Computed values

compound, system, method, remark, d(O–Ir) [Å], bond length between surface O and adsorbate C [Å], bond length between surface O and adsorbate Al [Å]
Ir(111)-(2×2) with 0.25 ML of O in fcc sites, "surface O atom (bonded to Ir, and to C and Al of the adsorbate; 0.9 Å above the adsorbate-free surface's top heavy atom) beside reacted AlMe2(OiPr) (split into C4H10AlO (on Ir and O) and CH3 (on O)), coverage 0.98 per nm²", r²SCAN+rVV10, other products may be lower, 2.14, 1.42, 1.81